Simulation summary

| compound | space group | theory | theoretical density [g/cm3] | mean nearest-neighbour (NN) spacing [Å] | a [Å] | c-axis length [Å] | mean distance between the gold site and the 8 closest atoms [Å] |
|---|---|---|---|---|---|---|---|
| Zr2AuNiCu2In2 | P-4m2 | r2SCAN | 9.779 | 2.772 | 4.525 | 6.591 | 2.853 |